DFT results

1. Mg5Pt2 [C2/c]: mTASK density of states N(E) averaged over approximately EF ± 0.4 eV 0.321 states/eV per atom
2. As3La8Se5 [R-3m, No. 166]: HSE06 density of states N(E) averaged over approximately EF ± 0.4 eV 0.377 states/eV per atom
3. Mo3Ti5 [P4/mmm, No. 123]: PBEsol (remark: without LO-TO splitting) highest-frequency Γ mode without LO–TO splitting 276 cm-1
4. Al4CoRh2 [P4/mmm, No. 123], Ir-on-Rh substitution (IrRh) (site 1 of 2), on 1 of 8 sublattice sites: r2SCAN substitutional energy -0.1 eV
5. perovskite CaO3Ti [Pnma, No. 62], Ta-on-Ti substitution (TaTi), with 25% tantalum: AM05 (remark: doubtful) net μ_spin per cell 0.108 Bohr magnetons, maximum site-projected spin moment 0.031 Bohr magnetons
6. Bi4HfNi4Zr2 [Fmm2, No. 42], neutral Bi monovacancy (VBi) (4-fold site), 33-atom supercell: r2SCAN average nearest-neighbor outward relaxation at the defect site 0.012 Å, displacement d_max of the most displaced host atom 0.107 Å
7. Al4Co2NbRu3 [P4mm, No. 99]: MACE-MPA-0 (machine-learned potential) wavenumber of the lowest-lying optical phonon at the Brillouin zone centre (negative if imaginary) 73.98 cm-1
8. Ba2Cu6P3 [P-62m], (10-10) surface, 6.7 Å film: BEEF-vdW work function Φ 2.8 eV
9. AlAs2In5P4 [Pm, No. 6], Ge-on-P substitution (GeP) (site 3 of 4), on 1 of 16 sublattice sites: r2SCAN calculated largest energy gap near the Fermi level 0.877 eV, calculated E_LUMO − E_HOMO 0.000 eV
10. La2GeI2 [R-3m], sheet, 2 layers: HSE06 calculated direct band gap 0.791 eV
11. As2Br2MoW [P3m1, No. 156], Se-on-Br substitution (SeBr) (next to 3 Mo), on 1 of 8 sublattice sites: OFR2 calculated largest energy gap near the Fermi level 0.423 eV, calculated E_LUMO − E_HOMO 0.000 eV
12. NbS6Sn2 [C2/m, No. 12], Pb-on-Sn substitution (PbSn), on 1 of 12 sublattice sites: rVV10 (remark: doubtful: the cells may differ in a second way, such as a distortion that only some of them made, so their differences needn't come from the stated change) density of states N(E) averaged over approximately EF ± 0.4 eV 0.252 states/eV per atom